DFT results

PBE run on AlGaTeO6 [No. 113], (100) surface, 4.6 Å slab finished: ionization energy = 8.0 eV
SCAN run on hexagonal sodium antimonide, (0001) surface, 14.3 Å slab finished: ionization energy = 2.9 eV; vs observed: Na3Sb (P63/mmc): ionisation energy 3.1 eV (film, effective photoemission threshold of photocathode)